We ran PBEsol on Cu₂MgSiTe₄ [No. 82] and found that its density is 5.265 g/cm³, its mean distance to the nearest neighbour is 2.572 Å, its lattice constant a is 6.006 Å, its lattice constant c is 12.07 Å and its mean distance from the Cu site to its 4 nearest neighbours is 2.558 Å.
When orthorhombic BeZnTe$_{2}$ [Pmn2$_{1}$] (under uniaxial strain of +2.4% in the [001] direction, other dimensions fixed) is calculated with r2SCAN (remark: without LO-TO splitting), the highest zone-center phonon frequency is 466 cm-1.
When MgZrZn [P4/nmm] is calculated with LDA (remark: doubtful: it includes the strain energy of another functional's geometry), the formation energy is -0.1 eV/atom.
When Sn₂SSeTe₂ [R3m, No. 160] is calculated with r2SCAN+rVV10, the density of states within about 0.2 eV of the Fermi level is 0.596 states/eV per atom.
We ran HSE06 on CsRbOsO4 [I-4] and found that its volume is 28 Å³/atom.
We ran HSE06 on trigonal Sn$_{3}$Ge$_{2}$S$_{10}$ [P$\bar{3}$m1] (under biaxial strain of -0.8% in the (0001) plane) and found that its computed band gap is 1.5 eV.
When tetragonal MgSc$_{2}$InN [P4/mmm] is calculated with r2SCAN, the density of states within about 0.2 eV of the Fermi level is 0.154 states/eV per atom.
When RuPt2Li [P4/mmm] is calculated with PBEsol (remark: without LO-TO splitting), the highest zone-center phonon frequency is 406 cm-1.
When tetragonal Pt$_{3}$Zn [I4/mmm] is calculated with optB88-vdW (remark: without LO-TO splitting), the highest zone-center phonon frequency is 195 cm-1.
When monoclinic Li$_{2}$YBiTe$_{4}$ [P2/m] is calculated with HSE06, the volume is 29 Å³/atom.
When CdGeTeO6 [P312] is calculated with PBEsol (remark: doubtful), the hole mass (harmonic mean over directions) is 1.205 m_e.
We ran r2SCAN+rVV10 on trigonal AlSnTe$_{3}$ [P$\bar{3}$1m] (under biaxial strain of -2% in the (0001) plane) (remark: without LO-TO splitting) and found that its highest zone-center phonon frequency is 293 cm-1.